MgPbSn in Fmmm, no. 69 was studied in GGA-PBEsol, where its volume equals 25.7 Å³/atom. Within GGA-PBEsol, ordered Si0.5Ge2.5P4 in Pm, no. 6 is found to have a mean distance from the P site to its 3 nearest neighbours of 2.334 Å.